formula, case, functional, remark, result
w-ZnS:Cd with Cd at 16.7% of cation sites, "stress-free, one quasi-random Zn40Cd8S48 cell", DFT-LDA, not checked against measurements, static permittivity perpendicular to c (at fixed strain) 8.69; static permittivity along c (at fixed strain) 9.21; optical permittivity perpendicular to c 6.14; optical permittivity along c 6.27
wurtzite ZnS with Ca on 25% of the cation sites, "stress-free, one quasi-random Zn36Ca12S48 cell", DFT (r2SCAN), not checked against measurements, static permittivity perpendicular to c (at fixed strain) 8.83; static permittivity along c (at fixed strain) 10.09; optical permittivity perpendicular to c 4.96; optical permittivity along c 5.04
w-ZnS:Ca with Ca at 33.3% of cation sites, "stress-free, one quasi-random Zn32Ca16S48 cell", r2SCAN+rVV10, not checked against measurements, static permittivity perpendicular to c (at fixed strain) 10.09; static permittivity along c (at fixed strain) 10.64; optical permittivity perpendicular to c 4.95; optical permittivity along c 5.02
Mg/Mo co-substituted wurtzite GaN with cation-site fractions of 37.5% Mg and 12.5% Mo, "stress-free, one quasi-random Ga24Mg18Mo6N48 cell", hybrid DFT (HSE06), not checked against measurements, static permittivity perpendicular to c (at fixed strain) 12.09; static permittivity along c (at fixed strain) 16.40
Ca/Ti co-substituted wurtzite GaN with cation-site fractions of 8.33% Ca and 8.33% Ti, "(0001) film at 0% biaxial strain, one quasi-random Ga40Ca4Ti4N48 cell", DFT-LDA, not checked against measurements, static permittivity perpendicular to c (at fixed strain) 10.99; static permittivity along c (at fixed strain) 13.39